DFT results

Within r²SCAN, CsBi4Se7 [C2/m] is found to have a volume of 34.7 Å³ per atom.
Within PBEsol, a (310)-oriented surface of Ba1 Ga3 Ru1 [Pm3̄m, No. 221] is found to have a γ_surf of 1.19 J/m2.
AgPtTe4 [P2/m] was studied in r²SCAN, where its volume equals 26.7 Å³ per atom.
Within optB86b-vdW, Bi2 Se4 Sn1 [R3̄m, No. 166] is found to have a theoretical smallest valence-to-conduction band separation at the same k-point of 0.23 eV.
Sr2PdAl2 [Immm] was studied in r²SCAN, where its volume equals 26.0 Å³ per atom.
In1 Se1 Y2 [P6₃/mmc, No. 194] was studied in r2SCAN+rVV10, where its D_calc equals 5.81 g/cm^3, its energy relative to competing phases equals 70 meV atom⁻¹, its cohesion energy equals 4.79 eV/atom and its total density of states (TDOS) at E_F equals 0.59 per eV per atom.
A (100)-oriented surface of β-silver metavanadate [Cm, No. 8] was studied in band alignment (HSE06, as a correction to r2SCAN+rVV10), where its HSE06 limiting injection barrier from Si equals -0.25 eV, its HSE06 hole barrier Φ_h from Si at the lowest-energy surface equals 1.84 eV and its electron barrier height Φ_e from Si at the most stable surface calculated with HSE06 equals -0.25 eV.
A (311̄)-oriented surface of Bi4 Rb2 Se7 [P2₁/m, No. 11] was studied in r²SCAN, where its γ_surf equals 0.27 J/m2.